{"formula": "bcc-Mo Σ11[1-10](113) STGB with Mg impurities", "case": "substituting for Mo, 3.04 solute atoms per nm²", "xc": "r²SCAN", "nearest-neighbor Mg-Mo distance (shortest) [Å]": 2.79, "net atomic charge of the Mg solute from Bader analysis [e]": 1.57, "increase in normal expansion over the pure, solute-free grain boundary [Å]": 0.09}